DFT results

With HSE06 on r2SCAN geometries, we obtain for the metal atom (of those within 4 Å) whose 1s level changes most at an O vacancy (charge +2) in a-InZnO (In:Zn = 1:2) (remark: such values missed their lab check; a learned potential made the glass; some sites include a lasting rearrangement of the glass) a mean absolute ⁶⁷Zn quadrupolar coupling constant C_Q over 22 sites where that atom is Zn of 45.6 MHz, a smallest absolute ⁶⁷Zn NQCC (C_Q) of 22 sites with Zn in that position of 12.1 MHz, a ⁶⁷Zn C_Q magnitude (max of 22 Zn sites) of 56.2 MHz, a SD (1σ) of abs(C_Q) for ⁶⁷Zn over 22 Zn sites of 12.5 MHz, an average absolute quadrupolar coupling constant C_Q of Zn-67, 15 sites bonded to 3 O of 51.9 MHz and an average absolute quadrupolar coupling constant C_Q of Zn-67, 7 sites bonded to 4 O of 32.0 MHz.
Calculations on a metal with a share of the trapped electrons at an O vacancy holding one H (charge -1; with two electrons trapped on metals) in a-InZnO (In:Zn = 1:1) with DFT (r2SCAN) (remark: such values missed their lab check; a learned potential made the glass; most sites may ionize in a larger cell; most sites are probably less stable than at charge +1) yield a mean absolute ⁶⁷Zn quadrupolar coupling constant C_Q over 7 sites where that atom is Zn of 20.4 MHz, a smallest absolute ⁶⁷Zn NQCC (C_Q) of 7 sites with Zn in that position of 8.6 MHz, a ⁶⁷Zn C_Q magnitude (max of 7 Zn sites) of 42.0 MHz and a SD (1σ) of abs(C_Q) for ⁶⁷Zn over 7 Zn sites of 10.6 MHz.
Calculations on the metal atom (of those within 4 Å) whose 1s level changes most at interstitial H (charge +1) in non-crystalline In–Ga–Zn oxide with [In]:[Ga]:[Zn] = 1:2:1 with DFT (r2SCAN) (remark: such values missed their lab check; a learned potential made the glass; some sites include a lasting rearrangement of the glass) yield a mean absolute ⁶⁷Zn quadrupolar coupling constant C_Q over 13 sites where that atom is Zn of 26.7 MHz, a smallest absolute ⁶⁷Zn NQCC (C_Q) of 13 sites with Zn in that position of 18.2 MHz, a ⁶⁷Zn C_Q magnitude (max of 13 Zn sites) of 54.0 MHz, a SD (1σ) of abs(C_Q) for ⁶⁷Zn over 13 Zn sites of 10.0 MHz, a ⁷¹Ga nuclear quadrupole coupling constant C_Q (mean absolute value, 9 sites with Ga in that position) of 18.2 MHz and a smallest absolute ⁷¹Ga NQCC (C_Q) across 9 sites where that atom is Ga of 11.7 MHz.
Calculations on a metal with a share of the trapped electrons at an O vacancy (charge 0) in non-crystalline In–Ga–Zn oxide with [In]:[Ga]:[Zn] = 1:3:2 with HSE06 on r2SCAN geometries (remark: such values missed their lab check; a learned potential made the glass; some sites include a lasting rearrangement of the glass) yield a mean absolute ⁶⁷Zn quadrupolar coupling constant C_Q over 7 sites where that atom is Zn of 22.5 MHz, a smallest absolute ⁶⁷Zn NQCC (C_Q) of 7 sites with Zn in that position of 13.4 MHz, a ⁶⁷Zn C_Q magnitude (max of 7 Zn sites) of 37.3 MHz, a SD (1σ) of abs(C_Q) for ⁶⁷Zn over 7 Zn sites of 8.0 MHz, a ⁷¹Ga nuclear quadrupole coupling constant C_Q (mean absolute value, 35 sites with Ga in that position) of 19.5 MHz and a smallest absolute ⁷¹Ga NQCC (C_Q) across 35 sites where that atom is Ga of 5.8 MHz.